WC gives ZrNi2Al5 (space group I4/mmm) a density of states within about 0.2 eV of the Fermi level of 0.312 states/eV per atom. DFT (PBEsol) predicts that B2 VRu (at a pressure of 12 GPa) has a density of states within about 0.2 eV of the Fermi level of 1.494 states/eV per atom and a mean Fermi velocity of 3.315 10⁵ m/s. DFT-LDA gives SrLaZn2Si2 (space group P-3m1) a density of states within about 0.2 eV of the Fermi level of 0.433 states/eV per atom. r²SCAN+D3(BJ) predicts that HfTiVTe₆ (space group P3m1) (-0.8% biaxial strain parallel to (0001)) has a density of states within about 0.2 eV of the Fermi level of 0.504 states/eV per atom, a spin polarisation near the Fermi level of 44.33 %, a largest spin moment on one atom of 1.688 μB, an energy relative to the unstrained cell of 0.929 meV/atom and a mean in-plane stress, positive in tension of -0.666 GPa. DFT (PBEsol) predicts that Ca2Co2N3 (space group C2/m) (at 15 GPa) has a density of states within about 0.2 eV of the Fermi level of 0.753 states/eV per atom and a largest spin moment on one atom of 0.000 μB. optB86b-vdW predicts that UFe₂P₂ (space group P4/nmm) has a density of states within about 0.2 eV of the Fermi level of 0.939 states/eV per atom, a spin polarisation near the Fermi level of 44.13 % and a largest spin moment on one atom of 0.381 μB. MS1 gives Ag₂Cu₃CoSn₂ (space group Pm) (at a pressure of 2 GPa) a density of states within about 0.2 eV of the Fermi level of 0.465 states/eV per atom. r2SCAN meta-GGA gives Fe₆CAs₂ (space group P3̄1m) (at a pressure of 10 GPa) a density of states within about 0.2 eV of the Fermi level of 0.762 states/eV per atom, a spin polarisation near the Fermi level of -35.17 % and a largest spin moment on one atom of 2.159 μB.